Relaxed structures from a DFT study of an adatom of Ni on free-standing monolayer MoS2 (2H) under 4% biaxial tension

They can include metastable forms and reference structures, such as a clean host or a free molecule. Learned potentials proposed many of the starting structures, and made any amorphous part.

A slab (Mo36NiS72, charge +1, net moment 1 μB), relaxed in HSE06:
109
Lattice="19.6581 0 0 -9.829 17.0244 0 0 0 19" pbc="T T F"
S 3.275 1.906 7.347
S 6.552 1.896 7.334
S 9.826 1.895 7.333
S 13.099 1.901 7.342
S -1.638 4.734 7.332
S 1.65 4.722 7.347
S 4.916 4.731 7.339
S 8.189 4.731 7.333
S 11.461 4.731 7.334
S 14.731 4.731 7.337
S -3.278 7.567 7.327
S 0.004 7.565 7.331
S 3.279 7.564 7.334
S 6.553 7.564 7.333
S 9.826 7.565 7.33
S 13.101 7.568 7.328
S -4.915 10.404 7.325
S -1.636 10.405 7.326
S 1.642 10.404 7.33
S 4.915 10.4 7.333
S 8.189 10.398 7.334
S 11.466 10.4 7.327
S -6.553 13.24 7.327
S -3.275 13.243 7.326
S 0.004 13.244 7.329
S 3.282 13.243 7.335
S 6.557 13.232 7.341
S 9.824 13.23 7.337
S -8.187 16.077 7.332
S -4.914 16.083 7.331
S -1.637 16.082 7.33
S 1.642 16.084 7.335
S 4.92 16.082 7.346
S 0.015 1.9 7.359
S 16.365 1.898 7.359
S 8.188 16.061 7.359
Mo 3.28 0.002 8.846
Mo 6.554 0.002 8.842
Mo 9.829 0.003 8.843
Mo 8.19 2.84 8.844
Mo 11.458 2.842 8.848
Mo -1.644 2.855 8.845
Mo -3.281 5.68 8.842
Mo 0.003 5.677 8.846
Mo 6.554 5.676 8.847
Mo 9.825 5.677 8.843
Mo 13.097 5.683 8.844
Mo -4.916 8.514 8.837
Mo -1.638 8.513 8.837
Mo 1.64 8.513 8.842
Mo 4.916 8.511 8.844
Mo 8.19 8.509 8.843
Mo 11.466 8.512 8.839
Mo -6.552 11.347 8.837
Mo 3.278 11.348 8.843
Mo 6.551 11.34 8.848
Mo 9.832 11.339 8.844
Mo -3.276 11.35 8.835
Mo 0.002 11.351 8.838
Mo -8.189 14.181 8.842
Mo -4.914 14.187 8.837
Mo -1.637 14.189 8.838
Mo 1.641 14.189 8.843
Mo -9.817 17.011 8.845
Mo 13.104 0.005 8.851
Mo 1.656 2.848 8.877
Mo 4.921 2.84 8.852
Mo 14.718 2.855 8.862
Mo 3.282 5.679 8.852
Mo 4.918 14.184 8.851
Mo 8.193 14.157 8.862
Mo 6.547 17.021 8.86
S -3.279 7.573 10.348
S -4.913 10.405 10.346
S -1.638 10.405 10.346
S -6.548 13.237 10.348
S -3.275 13.241 10.346
S 0 13.242 10.349
S -0.019 1.881 10.369
S 3.298 1.89 10.366
S 6.559 1.89 10.357
S 9.822 1.892 10.356
S 13.083 1.898 10.362
S 16.373 1.915 10.377
S -1.64 4.745 10.353
S 1.647 4.75 10.366
S 4.922 4.734 10.362
S 8.191 4.731 10.356
S 11.459 4.736 10.356
S 14.73 4.753 10.357
S 0 7.573 10.351
S 3.278 7.574 10.357
S 6.554 7.566 10.356
S 9.829 7.567 10.353
S 13.103 7.574 10.351
S 1.637 10.405 10.351
S 4.911 10.398 10.356
S 8.193 10.394 10.356
S 11.472 10.398 10.351
S 3.275 13.238 10.355
S 6.547 13.219 10.362
S 9.842 13.218 10.357
S -8.178 16.069 10.353
S -4.91 16.076 10.351
S -1.638 16.078 10.351
S 1.635 16.079 10.355
S 4.908 16.075 10.365
S 8.206 16.06 10.376
Ni 17.972 0.918 11.675

A slab (Mo36NiS72), relaxed in HSE06:
109
Lattice="19.6581 0 0 -9.829 17.0244 0 0 0 19" pbc="T T F"
S 0 1.892 7.529
S 3.282 1.894 7.519
S 6.554 1.892 7.514
S 9.83 1.892 7.512
S 13.105 1.892 7.515
S 16.376 1.895 7.519
S -1.641 4.73 7.514
S 1.641 4.729 7.514
S 4.916 4.729 7.513
S 8.192 4.729 7.512
S 11.467 4.729 7.512
S 14.742 4.729 7.514
S -3.277 7.568 7.511
S 0 7.565 7.512
S 3.276 7.567 7.511
S 6.553 7.566 7.511
S 9.829 7.566 7.512
S 13.105 7.566 7.512
S -4.913 10.403 7.511
S -1.638 10.404 7.511
S 1.638 10.404 7.511
S 4.913 10.403 7.511
S 8.191 10.402 7.514
S 11.467 10.402 7.514
S -6.553 13.238 7.515
S -3.277 13.242 7.513
S 0 13.241 7.511
S 3.277 13.242 7.513
S 6.552 13.238 7.514
S 9.829 13.235 7.52
S -8.19 16.078 7.529
S -4.912 16.08 7.515
S -1.636 16.078 7.512
S 1.638 16.078 7.512
S 4.913 16.08 7.515
S 8.19 16.078 7.529
Mo 0 -0.001 9.01
Mo 3.291 0.01 9.03
Mo 6.558 -0.001 9.023
Mo 9.83 -0.001 9.022
Mo 13.102 -0.001 9.023
Mo 16.368 0.01 9.03
Mo 1.655 2.844 9.029
Mo 4.92 2.84 9.027
Mo 8.193 2.838 9.022
Mo 11.466 2.838 9.022
Mo 14.739 2.84 9.028
Mo 18.004 2.845 9.029
Mo -3.278 5.679 9.022
Mo 0 5.675 9.024
Mo 3.278 5.679 9.022
Mo 6.554 5.675 9.022
Mo 9.829 5.675 9.021
Mo 13.104 5.676 9.022
Mo -4.914 8.512 9.021
Mo -1.638 8.513 9.021
Mo 1.638 8.513 9.021
Mo 4.914 8.512 9.021
Mo 8.19 8.51 9.022
Mo 11.468 8.51 9.022
Mo -6.55 11.346 9.023
Mo -3.275 11.349 9.021
Mo 0 11.349 9.021
Mo 3.275 11.349 9.021
Mo 6.55 11.346 9.023
Mo 9.829 11.343 9.027
Mo -4.914 14.186 9.025
Mo -1.637 14.186 9.022
Mo 1.637 14.187 9.022
Mo 4.914 14.186 9.025
Mo 8.192 14.169 9.03
Mo 11.466 14.169 9.03
S 3.287 1.897 10.539
S 6.559 1.892 10.533
S 9.829 1.891 10.532
S 13.1 1.892 10.534
S 16.373 1.898 10.539
S -1.643 4.738 10.534
S 1.643 4.737 10.534
S 4.918 4.734 10.533
S 8.192 4.729 10.531
S 11.466 4.73 10.532
S 14.741 4.734 10.533
S -3.277 7.57 10.532
S 0 7.568 10.531
S 3.277 7.569 10.531
S 6.552 7.566 10.531
S 9.829 7.565 10.531
S 13.106 7.567 10.531
S -4.912 10.402 10.532
S -1.637 10.404 10.531
S 1.638 10.404 10.531
S 4.912 10.401 10.532
S 8.188 10.398 10.533
S 11.47 10.399 10.533
S -6.547 13.232 10.535
S -3.274 13.24 10.532
S 0 13.24 10.531
S 3.275 13.24 10.532
S 6.547 13.232 10.535
S 9.829 13.229 10.539
S -4.904 16.078 10.535
S -1.635 16.077 10.532
S 1.636 16.077 10.532
S 4.905 16.078 10.535
S 0 1.932 10.58
S -8.156 16.059 10.579
S 8.156 16.058 10.58
Ni -0.001 0.001 11.489

A slab (Mo36NiS72), relaxed in HSE06:
109
Lattice="19.6581 0 0 -9.829 17.0244 0 0 0 19" pbc="T T F"
S 3.278 1.888 7.719
S 6.554 1.889 7.697
S 9.828 1.889 7.697
S 13.104 1.888 7.719
S -1.638 4.716 7.748
S 1.636 4.733 7.719
S 4.915 4.73 7.698
S 8.191 4.729 7.692
S 11.467 4.73 7.698
S 14.746 4.733 7.719
S -3.274 7.563 7.711
S -0.002 7.563 7.71
S 3.274 7.57 7.697
S 6.552 7.567 7.692
S 9.83 7.567 7.692
S 13.108 7.57 7.697
S -4.912 10.405 7.701
S -1.638 10.404 7.702
S 1.636 10.405 7.7
S 4.911 10.405 7.697
S 8.191 10.404 7.698
S 11.471 10.405 7.698
S -6.555 13.246 7.711
S -3.277 13.242 7.702
S 0.001 13.242 7.702
S 3.279 13.246 7.71
S 6.549 13.242 7.719
S 9.833 13.242 7.719
S -8.203 16.086 7.748
S -4.919 16.079 7.711
S -1.638 16.077 7.7
S 1.643 16.079 7.71
S 4.927 16.086 7.748
S -0.013 1.885 7.807
S 16.395 1.885 7.807
S 8.191 16.094 7.807
Mo 6.556 -0.001 9.212
Mo 9.826 -0.001 9.212
Mo 4.926 2.84 9.213
Mo 8.191 2.838 9.204
Mo 11.456 2.84 9.213
Mo 1.668 2.855 9.237
Mo 14.714 2.855 9.237
Mo -3.279 5.687 9.237
Mo 0.003 5.687 9.237
Mo 3.284 5.685 9.213
Mo 6.555 5.677 9.202
Mo 9.827 5.677 9.202
Mo 13.098 5.685 9.213
Mo -4.915 8.516 9.212
Mo -1.638 8.518 9.217
Mo 1.639 8.516 9.212
Mo 4.915 8.513 9.204
Mo 8.191 8.51 9.203
Mo 11.468 8.513 9.204
Mo -6.55 11.348 9.212
Mo 3.274 11.348 9.212
Mo 6.548 11.339 9.213
Mo 9.834 11.339 9.213
Mo -3.275 11.351 9.211
Mo -0.001 11.351 9.211
Mo -8.182 14.179 9.237
Mo -4.91 14.185 9.217
Mo -1.638 14.186 9.211
Mo 1.634 14.185 9.217
Mo 4.906 14.179 9.237
Mo 8.191 14.153 9.237
Mo -6.541 17.022 9.237
Mo 3.265 17.022 9.237
Mo -1.638 2.875 9.313
Mo -9.797 17.006 9.313
Mo 6.521 17.006 9.313
S 3.313 1.9 10.737
S 6.563 1.893 10.719
S 9.819 1.893 10.719
S 13.069 1.9 10.737
S 4.925 4.736 10.718
S 8.191 4.731 10.712
S 11.457 4.736 10.718
S 1.663 4.757 10.737
S 14.719 4.757 10.737
S -3.28 7.584 10.731
S 0.004 7.585 10.731
S 3.282 7.575 10.719
S 6.554 7.566 10.712
S 9.827 7.566 10.712
S 13.1 7.575 10.719
S -4.913 10.405 10.722
S -1.638 10.409 10.723
S 1.637 10.405 10.722
S 4.911 10.395 10.719
S 8.191 10.392 10.718
S 11.471 10.395 10.719
S -6.539 13.23 10.732
S -3.272 13.239 10.723
S -0.004 13.239 10.723
S 3.263 13.23 10.731
S 6.541 13.206 10.737
S 9.841 13.206 10.737
S -4.897 16.074 10.731
S -1.638 16.078 10.722
S 1.621 16.074 10.731
S -1.638 4.779 10.774
S -8.148 16.054 10.774
S 4.872 16.054 10.774
S 0.115 1.959 10.853
S 16.267 1.959 10.853
S 8.191 15.946 10.853
Ni 18.02 0.946 11.308

A slab (Mo36NiS72, net moment 2 μB), relaxed in HSE06:
109
Lattice="19.6581 0 0 -9.829 17.0244 0 0 0 19" pbc="T T F"
S 0 1.898 7.427
S 3.283 1.895 7.416
S 6.553 1.895 7.402
S 9.827 1.892 7.395
S 13.1 1.895 7.4
S 16.367 1.897 7.408
S -1.644 4.733 7.4
S 1.643 4.728 7.406
S 4.918 4.727 7.402
S 8.191 4.729 7.396
S 11.462 4.729 7.395
S 14.736 4.73 7.397
S -3.279 7.568 7.391
S 0.001 7.565 7.394
S 3.28 7.567 7.395
S 6.552 7.564 7.396
S 9.827 7.562 7.395
S 13.103 7.565 7.392
S -4.914 10.4 7.391
S -1.636 10.405 7.39
S 1.64 10.405 7.393
S 4.917 10.402 7.397
S 8.192 10.397 7.4
S 11.464 10.396 7.397
S -6.552 13.233 7.4
S -3.277 13.243 7.394
S 0.003 13.242 7.393
S 3.284 13.245 7.399
S 6.559 13.239 7.41
S 9.827 13.226 7.408
S -8.186 16.075 7.427
S -4.913 16.083 7.406
S -1.636 16.081 7.395
S 1.638 16.081 7.397
S 4.916 16.085 7.41
S 8.192 16.079 7.433
Mo 0.006 0.003 8.909
Mo 3.293 0.007 8.928
Mo 6.56 0.002 8.908
Mo 9.829 0.001 8.903
Mo 13.099 0.004 8.909
Mo 16.367 0.02 8.928
Mo 1.653 2.848 8.928
Mo 4.923 2.842 8.917
Mo 8.193 2.838 8.906
Mo 11.462 2.839 8.905
Mo 14.73 2.846 8.913
Mo 17.995 2.852 8.918
Mo -0.001 5.679 8.906
Mo 3.282 5.68 8.908
Mo 6.555 5.676 8.906
Mo 9.827 5.674 8.903
Mo 13.1 5.677 8.902
Mo 16.373 5.682 8.903
Mo -1.639 8.514 8.899
Mo 1.639 8.514 8.901
Mo 4.916 8.511 8.903
Mo 8.19 8.506 8.905
Mo 11.467 8.506 8.902
Mo 14.742 8.511 8.899
Mo -3.275 11.348 8.899
Mo 3.278 11.35 8.903
Mo 6.553 11.341 8.909
Mo 9.83 11.333 8.913
Mo 13.107 11.339 8.903
Mo 0.001 11.35 8.899
Mo -4.911 14.183 8.906
Mo -1.636 14.186 8.901
Mo 1.639 14.187 8.903
Mo 4.917 14.188 8.913
Mo 8.201 14.164 8.928
Mo 11.467 14.158 8.918
S -0.016 1.947 10.442
S 3.293 1.901 10.428
S 6.563 1.893 10.418
S 9.828 1.891 10.413
S 13.093 1.897 10.417
S 16.359 1.912 10.425
S 4.921 4.737 10.418
S 8.194 4.73 10.413
S 11.463 4.731 10.411
S 14.733 4.74 10.414
S -1.65 4.751 10.414
S 1.644 4.75 10.418
S -3.28 7.573 10.407
S -0.001 7.572 10.409
S 3.278 7.573 10.411
S 6.552 7.565 10.413
S 9.829 7.561 10.411
S 13.106 7.566 10.409
S -4.91 10.397 10.407
S -1.636 10.405 10.406
S 1.637 10.405 10.408
S 4.912 10.398 10.412
S 8.189 10.39 10.417
S 11.472 10.389 10.414
S -6.54 13.22 10.414
S -3.272 13.237 10.409
S 0.001 13.239 10.408
S 3.275 13.24 10.413
S 6.546 13.224 10.42
S 9.836 13.211 10.425
S -8.151 16.037 10.442
S -4.893 16.073 10.418
S -1.631 16.077 10.411
S 1.632 16.079 10.412
S 4.897 16.081 10.42
S 8.166 16.064 10.444
Ni 0.038 0.022 11.61

A slab (Mo36NiS72, net moment 2 μB), relaxed in HSE06:
109
Lattice="19.6581 0 0 -9.829 17.0244 0 0 0 19" pbc="T T F"
S 0.018 1.901 7.392
S 3.287 1.9 7.37
S 6.558 1.895 7.362
S 9.829 1.897 7.364
S 13.104 1.904 7.377
S 16.369 1.903 7.392
S -1.637 4.737 7.361
S 1.654 4.736 7.366
S 4.922 4.734 7.361
S 8.194 4.731 7.361
S 11.466 4.733 7.367
S 14.732 4.727 7.377
S -3.278 7.57 7.359
S 0.001 7.572 7.356
S 3.281 7.57 7.354
S 6.558 7.566 7.357
S 9.83 7.566 7.361
S 13.103 7.567 7.362
S -4.917 10.406 7.358
S -1.64 10.407 7.354
S 1.639 10.406 7.353
S 4.914 10.401 7.354
S 8.193 10.397 7.361
S 11.47 10.401 7.361
S -6.557 13.243 7.365
S -3.279 13.245 7.358
S -0.002 13.245 7.355
S 3.276 13.239 7.357
S 6.557 13.228 7.364
S 9.827 13.23 7.369
S -8.194 16.084 7.379
S -4.917 16.084 7.364
S -1.639 16.081 7.359
S 1.637 16.083 7.359
S 4.909 16.078 7.364
S 8.195 16.06 7.393
Mo 0.01 -0.002 8.891
Mo 3.283 0.005 8.879
Mo 6.555 0.002 8.869
Mo 9.827 0.001 8.868
Mo 13.098 0.001 8.873
Mo 4.926 2.844 8.873
Mo 8.192 2.841 8.87
Mo 11.46 2.843 8.878
Mo -1.631 2.863 8.874
Mo 1.671 2.859 8.886
Mo 14.721 2.851 8.902
Mo -3.277 5.683 8.872
Mo 0.005 5.685 8.867
Mo 3.287 5.687 8.869
Mo 6.558 5.678 8.868
Mo 9.828 5.677 8.872
Mo 13.098 5.684 8.878
Mo -4.916 8.516 8.867
Mo -1.638 8.519 8.863
Mo 1.641 8.517 8.862
Mo 4.917 8.513 8.864
Mo 8.192 8.509 8.868
Mo 11.467 8.513 8.869
Mo -6.552 11.349 8.869
Mo 3.275 11.347 8.862
Mo 6.549 11.338 8.868
Mo 9.833 11.339 8.873
Mo -3.277 11.352 8.864
Mo 0 11.352 8.861
Mo 8.19 14.148 8.886
Mo -4.914 14.19 8.87
Mo -1.639 14.189 8.864
Mo 1.636 14.188 8.864
Mo 4.913 14.179 8.868
Mo 11.465 14.182 8.878
Mo 6.538 17.011 8.874
S 0.017 1.926 10.4
S 3.303 1.898 10.385
S 6.562 1.894 10.378
S 9.821 1.892 10.379
S 13.081 1.889 10.388
S 16.398 1.888 10.391
S 4.923 4.739 10.378
S 8.191 4.731 10.378
S 11.46 4.737 10.385
S -1.635 4.751 10.378
S 1.656 4.758 10.378
S 14.734 4.755 10.387
S -3.274 7.578 10.374
S 0.002 7.578 10.371
S 3.281 7.576 10.373
S 6.554 7.568 10.375
S 9.828 7.568 10.378
S 13.104 7.576 10.38
S -4.913 10.407 10.375
S -1.637 10.408 10.37
S 1.638 10.406 10.369
S 4.908 10.399 10.373
S 8.19 10.393 10.377
S 11.473 10.399 10.379
S -6.549 13.237 10.379
S -3.274 13.243 10.373
S -0.002 13.242 10.37
S 3.271 13.235 10.371
S 6.54 13.215 10.38
S 9.836 13.217 10.385
S 8.175 16.045 10.398
S -8.18 16.076 10.389
S -4.908 16.08 10.38
S -1.638 16.077 10.375
S 1.632 16.076 10.376
S 4.898 16.069 10.377
Ni 18.071 0.912 11.647

A slab (Mo36NiS72, charge -1, net moment 3 μB), relaxed in r2SCAN+rVV10:
109
Lattice="19.7951 0 0 -9.8976 17.1431 0 0 0 19" pbc="T T F"
S 3.302 1.895 7.906
S 6.602 1.901 7.872
S 9.895 1.901 7.872
S 13.195 1.895 7.906
S -1.649 4.832 7.913
S 1.643 4.768 7.906
S 4.948 4.761 7.876
S 8.249 4.762 7.864
S 11.549 4.761 7.876
S 14.854 4.768 7.906
S -3.3 7.641 7.885
S 0.003 7.641 7.885
S 3.298 7.623 7.871
S 6.6 7.618 7.864
S 9.898 7.618 7.864
S 13.199 7.623 7.872
S -4.942 10.479 7.869
S -1.649 10.484 7.871
S 1.644 10.479 7.869
S 4.945 10.475 7.871
S 8.249 10.477 7.876
S 11.552 10.475 7.872
S -6.579 13.32 7.885
S -3.292 13.329 7.871
S -0.006 13.329 7.871
S 3.282 13.32 7.885
S 6.59 13.336 7.906
S 9.908 13.335 7.906
S -8.187 16.155 7.914
S -4.928 16.181 7.885
S -1.649 16.183 7.869
S 1.63 16.181 7.885
S 4.889 16.155 7.913
S -0.029 1.887 8.051
S 16.526 1.887 8.05
S 8.249 16.225 8.05
Mo 1.693 2.882 9.436
Mo 4.966 2.857 9.397
Mo 8.249 2.859 9.384
Mo 11.531 2.857 9.397
Mo 14.804 2.882 9.436
Mo 3.308 5.729 9.396
Mo 6.602 5.716 9.382
Mo 9.895 5.716 9.382
Mo 13.189 5.729 9.397
Mo -3.303 5.767 9.426
Mo 0.006 5.767 9.426
Mo -4.951 8.589 9.392
Mo -1.649 8.598 9.398
Mo 1.653 8.589 9.392
Mo 4.951 8.57 9.384
Mo 8.249 8.567 9.382
Mo 11.546 8.57 9.384
Mo -6.584 11.417 9.392
Mo -3.294 11.431 9.39
Mo -0.003 11.431 9.39
Mo 3.286 11.417 9.392
Mo 6.59 11.414 9.396
Mo 9.907 11.414 9.397
Mo 8.249 14.236 9.436
Mo -8.204 14.255 9.426
Mo -4.925 14.272 9.398
Mo -1.649 14.281 9.39
Mo 1.627 14.272 9.398
Mo 4.906 14.255 9.426
Mo -6.549 17.12 9.426
Mo -3.282 17.137 9.392
Mo -0.016 17.137 9.392
Mo 3.251 17.12 9.426
Mo -1.649 3.046 9.515
Mo -9.734 17.049 9.516
Mo 6.435 17.048 9.515
S 3.352 1.906 10.929
S 6.615 1.905 10.906
S 9.882 1.905 10.906
S 13.145 1.906 10.929
S 1.678 4.806 10.928
S 4.963 4.769 10.904
S 8.249 4.765 10.898
S 11.535 4.769 10.904
S 14.819 4.806 10.928
S 3.308 7.632 10.906
S 6.602 7.617 10.898
S 9.895 7.617 10.898
S 13.189 7.632 10.906
S -3.308 7.671 10.922
S 0.011 7.671 10.922
S -4.942 10.48 10.911
S -1.649 10.492 10.913
S 1.644 10.48 10.911
S 4.942 10.462 10.906
S 8.249 10.461 10.904
S 11.555 10.462 10.906
S -6.557 13.298 10.922
S -3.285 13.325 10.913
S -0.013 13.325 10.913
S 3.259 13.298 10.922
S 6.575 13.287 10.928
S 9.922 13.287 10.928
S -4.898 16.172 10.923
S -1.649 16.183 10.911
S 1.6 16.172 10.923
S -1.649 4.907 10.993
S -8.121 16.117 10.993
S 4.823 16.117 10.993
Ni 18.146 0.952 11.136
S 0.144 1.989 11.07
S 16.353 1.987 11.07
S 8.248 16.025 11.07

A slab (Mo36NiS72, charge -1, net moment 1 μB), relaxed in r2SCAN+rVV10:
109
Lattice="19.7951 0 0 -9.8976 17.1431 0 0 0 19" pbc="T T F"
S 0.002 1.914 7.528
S 3.309 1.907 7.528
S 6.601 1.904 7.529
S 9.9 1.903 7.529
S 13.198 1.906 7.53
S 16.49 1.91 7.529
S -1.65 4.767 7.526
S 1.652 4.766 7.525
S 4.951 4.76 7.527
S 8.25 4.761 7.527
S 11.548 4.762 7.528
S 14.846 4.762 7.529
S -3.299 7.623 7.528
S 0 7.62 7.529
S 3.299 7.621 7.527
S 6.597 7.619 7.526
S 9.898 7.617 7.526
S 13.198 7.619 7.527
S -4.946 10.475 7.529
S -1.648 10.478 7.531
S 1.647 10.478 7.53
S 4.945 10.474 7.527
S 8.248 10.474 7.527
S 11.547 10.475 7.528
S -6.594 13.329 7.527
S -3.298 13.334 7.532
S 0 13.332 7.533
S 3.298 13.334 7.53
S 6.594 13.329 7.525
S 9.898 13.324 7.528
S -8.239 16.185 7.528
S -4.942 16.189 7.528
S -1.645 16.189 7.531
S 1.648 16.19 7.53
S 4.945 16.19 7.527
S 8.241 16.186 7.528
Mo 0.001 -0.001 8.995
Mo 3.315 0.009 9.044
Mo 6.603 -0.002 9.045
Mo 9.899 0 9.046
Mo 13.195 -0.001 9.045
Mo 16.484 0.011 9.044
Mo 1.668 2.864 9.042
Mo 4.954 2.858 9.046
Mo 8.251 2.857 9.044
Mo 11.548 2.858 9.044
Mo 14.844 2.86 9.047
Mo 18.131 2.865 9.044
Mo -3.299 5.719 9.043
Mo 0.001 5.715 9.042
Mo 3.301 5.717 9.041
Mo 6.6 5.714 9.042
Mo 9.899 5.714 9.042
Mo 13.197 5.715 9.043
Mo -4.948 8.572 9.044
Mo -1.649 8.573 9.045
Mo 1.65 8.572 9.044
Mo 4.949 8.571 9.042
Mo 8.248 8.569 9.041
Mo 11.547 8.57 9.042
Mo -6.596 11.425 9.043
Mo -3.298 11.428 9.047
Mo 0 11.429 9.048
Mo 3.298 11.428 9.045
Mo 6.595 11.425 9.041
Mo 9.897 11.423 9.045
Mo -4.948 14.285 9.045
Mo -1.648 14.285 9.048
Mo 1.649 14.286 9.047
Mo 4.948 14.285 9.044
Mo 8.249 14.267 9.042
Mo 11.545 14.267 9.043
S 0.002 1.934 10.597
S 3.308 1.908 10.561
S 6.603 1.905 10.56
S 9.899 1.905 10.56
S 13.196 1.905 10.56
S 16.491 1.909 10.561
S -1.651 4.769 10.557
S 1.654 4.768 10.556
S 4.952 4.764 10.557
S 8.25 4.763 10.558
S 11.547 4.763 10.558
S 14.846 4.765 10.559
S -3.3 7.622 10.56
S 0.001 7.618 10.559
S 3.301 7.62 10.558
S 6.598 7.619 10.556
S 9.897 7.617 10.557
S 13.197 7.62 10.558
S -4.948 10.474 10.56
S -1.649 10.477 10.562
S 1.649 10.476 10.561
S 4.948 10.473 10.558
S 8.246 10.472 10.557
S 11.547 10.473 10.558
S -6.595 13.327 10.558
S -3.3 13.334 10.561
S 0.001 13.332 10.563
S 3.301 13.333 10.56
S 6.595 13.326 10.557
S 9.897 13.324 10.56
S -8.223 16.175 10.598
S -4.942 16.19 10.559
S -1.646 16.191 10.562
S 1.649 16.191 10.562
S 4.944 16.19 10.558
S 8.225 16.174 10.597
Ni 0.001 -0.001 11.475

A slab (Mo36NiS72, charge -2, net moment 2 μB), relaxed in r2SCAN+rVV10:
109
Lattice="19.7951 0 0 -9.8976 17.1431 0 0 0 19" pbc="T T F"
S 6.6 1.902 7.731
S 9.897 1.902 7.731
S 4.949 4.762 7.733
S 8.249 4.761 7.726
S 11.548 4.762 7.732
S -3.297 7.618 7.743
S -0.001 7.618 7.743
S 3.298 7.621 7.732
S 6.599 7.619 7.726
S 9.899 7.619 7.726
S 13.199 7.621 7.731
S -4.946 10.477 7.734
S -1.649 10.476 7.735
S 1.649 10.477 7.734
S 4.946 10.476 7.732
S 8.249 10.476 7.732
S 11.551 10.476 7.731
S -6.598 13.335 7.743
S -3.298 13.333 7.735
S 0.001 13.333 7.735
S 3.3 13.335 7.744
S -4.95 16.19 7.744
S -1.649 16.188 7.734
S 1.653 16.189 7.744
S -0.01 1.898 7.847
S 3.301 1.902 7.756
S 13.197 1.901 7.755
S 16.508 1.898 7.847
S -1.649 4.76 7.775
S 1.648 4.763 7.756
S 14.849 4.763 7.755
S 6.596 13.334 7.755
S 9.901 13.334 7.755
S -8.249 16.192 7.776
S 4.951 16.191 7.776
S 8.249 16.203 7.847
Mo 8.249 2.858 9.241
Mo 6.602 5.716 9.24
Mo 9.896 5.716 9.24
Mo -4.949 8.576 9.249
Mo 1.651 8.576 9.249
Mo 4.95 8.571 9.241
Mo 8.249 8.568 9.24
Mo 11.547 8.571 9.241
Mo -6.594 11.425 9.249
Mo -3.297 11.429 9.248
Mo 0 11.429 9.248
Mo 3.296 11.425 9.249
Mo -1.649 14.284 9.248
Mo -3.294 17.141 9.249
Mo -0.003 17.141 9.249
Mo -1.649 2.909 9.345
Mo 1.682 2.875 9.28
Mo 4.962 2.859 9.251
Mo 11.536 2.859 9.251
Mo 14.815 2.875 9.279
Mo -3.3 5.729 9.273
Mo 0.003 5.729 9.273
Mo 3.308 5.724 9.251
Mo 13.19 5.724 9.251
Mo -1.649 8.578 9.253
Mo 6.595 11.417 9.251
Mo 9.903 11.416 9.251
Mo 8.249 14.249 9.28
Mo -8.235 14.276 9.273
Mo -4.942 14.282 9.253
Mo 1.645 14.282 9.254
Mo 4.938 14.276 9.273
Mo -9.852 17.118 9.346
Mo -6.583 17.137 9.273
Mo 3.286 17.137 9.273
Mo 6.556 17.117 9.346
S 3.34 1.909 10.779
S 6.61 1.906 10.76
S 9.888 1.905 10.76
S 13.159 1.909 10.778
S -1.649 4.815 10.813
S 1.674 4.793 10.778
S 4.961 4.768 10.759
S 8.249 4.764 10.753
S 11.537 4.768 10.759
S 14.824 4.793 10.778
S -3.302 7.639 10.771
S 0.005 7.639 10.771
S 3.306 7.627 10.76
S 6.601 7.618 10.753
S 9.896 7.618 10.753
S 13.191 7.627 10.76
S -4.946 10.477 10.761
S -1.649 10.482 10.763
S 1.649 10.477 10.762
S 4.945 10.466 10.76
S 8.249 10.463 10.759
S 11.552 10.466 10.76
S -6.582 13.32 10.771
S -3.293 13.33 10.763
S -0.004 13.33 10.763
S 3.285 13.32 10.771
S 6.584 13.297 10.779
S 9.914 13.297 10.778
S -8.201 16.163 10.813
S -4.928 16.184 10.771
S -1.649 16.188 10.762
S 1.631 16.184 10.771
S 4.904 16.164 10.813
S 0.115 1.971 10.905
S 16.383 1.971 10.904
S 8.249 16.058 10.904
Ni 18.146 0.952 11.274
